Formula, System, Method, Remark, Thermochemical threshold energy at 0 K [eV]
gas-phase dissociative electron attachment e⁻ + BMe2(OtBu) → BMe(OtBu) + CH3⁻, -, B2GP-PLYP-D3(BJ)//ωB97X-D3(BJ), not checked against measurements, 4.19
gas-phase ion-pair formation e⁻ + AlF3(NHMe2) → AlF2(NHMe2)⁺ + F⁻ + e⁻, -, ωB97M-V//ωB97X-D3(BJ), not checked against measurements, 9.78
TiCl2(OSiH3) + Cl⁻ channel of DEA to gaseous TiCl3(OSiH3), -, CCSD(T)//ωB97X-D3(BJ), not checked against measurements; some of this molecule's thresholds have a large triples correction, 0.54
the gas-phase dissociative electron attachment e⁻ + SiF(OMe) → SiF⁻ + OCH3, -, B2GP-PLYP-D3(BJ)//ωB97X-D3(BJ), not checked against measurements, 4.20
gas-phase dissociative electron attachment e⁻ + TiCp2Me → TiCpMe + Cp⁻, -, B2GP-PLYP-D3(BJ)//ωB97X-D3(BJ), not checked against measurements, 2.28
IrCl4⁺ formation from gas-phase IrOCl4 (e⁻ + IrOCl4 → IrCl4⁺ + O + 2e⁻), -, r2SCAN-D4//ωB97X-D3(BJ), not checked against measurements, 12.54
gas-phase dissociative electron attachment e⁻ + GeCl2(OtBu) → GeCl(OtBu) + Cl⁻, -, PBE0-D3(BJ)//ωB97X-D3(BJ), not checked against measurements, -1.52
gas-phase ion-pair formation e⁻ + MoCl4(NEtMe) → MoCl3(NEtMe)⁺ + Cl⁻ + e⁻, -, r2SCAN-D4//ωB97X-D3(BJ), not checked against measurements, 6.17
gas-phase dissociative electron attachment e⁻ + MoO(NMe2) → MoO + NMe2⁻, -, r2SCAN-D4//ωB97X-D3(BJ), not checked against measurements, 3.10
gas-phase dissociative ionization e⁻ + TiCp2Cl → TiCp2 + Cl⁺ + 2 e⁻, -, B2GP-PLYP-D3(BJ)//ωB97X-D3(BJ), not checked against measurements, 17.30
the gas-phase ion-pair formation e⁻ + Ca(allyl)2 → Ca(allyl)⁺ + allyl⁻ + e⁻, -, CCSD(T)//ωB97X-D3(BJ), not checked against measurements, 7.41
gas-phase dissociative electron attachment e⁻ + GeMe3(NH2) → GeMe3⁻ + NH2, -, PBE0-D3(BJ)//ωB97X-D3(BJ), not checked against measurements, 2.56
gas-phase dissociative ionization e⁻ + BMe2(O2CH) → BMe(O2CH) + CH3⁺ + 2 e⁻, -, B2GP-PLYP-D3(BJ)//ωB97X-D3(BJ), not checked against measurements, 13.14
gas-phase ion-pair formation e⁻ + AlMe2Et → AlMeEt⁺ + CH3⁻ + e⁻, -, ωB97M-V//ωB97X-D3(BJ), not checked against measurements, 9.51
gas-phase dissociative electron attachment e⁻ + LaMe3 → LaMe2 + CH3⁻, -, B2GP-PLYP-D3(BJ)//ωB97X-D3(BJ), not checked against measurements, 2.68
gas-phase dissociative electron attachment e⁻ + SiMe3(StBu) → SiMe2(StBu)⁻ + CH3, -, r2SCAN-D4//ωB97X-D3(BJ), not checked against measurements, 2.25
the gas-phase dissociative ionization e⁻ + Zr(SiH3)4 → Zr(SiH3)3 + SiH3⁺ + 2 e⁻, -, CCSD(T)//ωB97X-D3(BJ), not checked against measurements, 10.47
electron-impact cracking of FeF2(CO)2 gas to FeF2(CO)⁺ + CO + 2e⁻, -, r2SCAN-D4//ωB97X-D3(BJ), not checked against measurements, 10.26
gas-phase dissociative electron attachment e⁻ + YMeCl2 → YCl2 + CH3⁻, -, PBE0-D3(BJ)//ωB97X-D3(BJ), not checked against measurements, 2.89
gas-phase dissociative electron attachment e⁻ + Si(OMe)4 → Si(OMe)3 + OCH3⁻, -, PBE0-D3(BJ)//ωB97X-D3(BJ), not checked against measurements, 3.64
appearance of F⁺ from gaseous MoF3 under electron impact (co-products: MoF2 + 2 e⁻), -, PBE0-D3(BJ)//ωB97X-D3(BJ), not checked against measurements, 22.76
the gas-phase dissociative electron attachment e⁻ + WO(OMe)2 → WO(OMe)⁻ + OCH3, -, B2GP-PLYP-D3(BJ)//ωB97X-D3(BJ), not checked against measurements; a ground state's spin is unsure, 3.71
gas-phase dissociative ionization e⁻ + AsH2(OiPr) → AsH(OiPr) + H⁺ + 2 e⁻, -, CCSD(T)//ωB97X-D3(BJ), not checked against measurements, 16.54
electron-induced dipolar dissociation of gaseous TaH2F3 into F⁻ and TaH2F2⁺, -, CCSD(T)//ωB97X-D3(BJ), not checked against measurements, 10.49
gas-phase dissociative electron attachment e⁻ + Ru(MeCp)(NH2) → Ru(MeCp)⁻ + NH2, -, B2GP-PLYP-D3(BJ)//ωB97X-D3(BJ), not checked against measurements; a ground state's spin is unsure, 3.57
the gas-phase dissociative electron attachment e⁻ + Ti(NMe2)(OH)3 → Ti(OH)3⁻ + NMe2, -, B2GP-PLYP-D3(BJ)//ωB97X-D3(BJ), not checked against measurements, 2.96
the gas-phase dissociative electron attachment e⁻ + Rh(O)H → RhO⁻ + H, -, PBE0-D3(BJ)//ωB97X-D3(BJ), not checked against measurements, 1.13
gas-phase dissociative electron attachment e⁻ + Hdmap → CH3CH(CH2)OH⁻ + NMe2, parent molecule: 1-dimethylamino-2-propanol, ωB97M-V//ωB97X-D3(BJ), not checked against measurements, 2.79
the gas-phase dissociative electron attachment e⁻ + TeOBr → TeO + Br⁻, -, r2SCAN-D4//ωB97X-D3(BJ), not checked against measurements, -1.16
gas-phase dissociative electron attachment e⁻ + Si(OH)(OtBu)3 → Si(OH)(OtBu)2 + OtBu⁻, -, r2SCAN-D4//ωB97X-D3(BJ), not checked against measurements, 3.37
appearance of Cl⁺ from gaseous IrOCl3 under electron impact (co-products: IrOCl2 + 2 e⁻), -, B2GP-PLYP-D3(BJ)//ωB97X-D3(BJ), not checked against measurements, 15.03
the gas-phase dissociative electron attachment e⁻ + Co(MeCp)2 → Co(MeCp)⁻ + MeCp, -, ωB97M-V//ωB97X-D3(BJ), not checked against measurements, 2.96